Computed values

[DFT (LDA)] alpha-magnesium sesquicarbide, under biaxial strain of -3.6% in the (001) plane: static dielectric constant = 10.1
[DFT-PBEsol] Rb2LiOCl [P4/mmm]: static dielectric constant = 9.1
[DFT-PBEsol] LaScS3 [Cmcm] (remark: doubtful): static dielectric constant = 21.6
[DFT-PBEsol] K2Li2ZrTe4 [C222]: static dielectric constant = 10.9
[DFT-r2SCAN] BaCdOSe [P63mc], +1.5% biaxial strain in the (0001) plane, other dimensions held: static dielectric constant = 11.8
[DFT-r2SCAN] CaLu2SnO6 [R3]: static dielectric constant = 12.2
[DFT-PBEsol] AgAlSTe [Cc] (remark: doubtful): static dielectric constant = 10.0
[DFT-r2SCAN] ZrMo2O8 [Pmn21], +2% uniaxial strain along [001], other dimensions held: static dielectric constant = 12.0
[DFT-PBEsol] LaLiOSe [P4/nmm]: static dielectric constant = 17.1
[DFT-r2SCAN] RbLiZrF6 [P312]: static dielectric constant = 5.8
[DFT-r2SCAN] RbMgBiCl6 [P312]: static dielectric constant = 7.3
[DFT-r2SCAN] ordered NaMg0.5Hg0.5F3 [R3]: static dielectric constant = 6.3
[DFT-r2SCAN] NaInSnO4 [I-4], in the unit cell of NaInGeO4: static dielectric constant = 6.2
[DFT-r2SCAN] KYPo2 [P63/mmc]: static dielectric constant = 13.0
[DFT-PBEsol] Ca2ThTeS3 [Amm2]: static dielectric constant = 13.7
[DFT-PBEsol] CuMg2AlTe4 [I-42m]: static dielectric constant = 9.6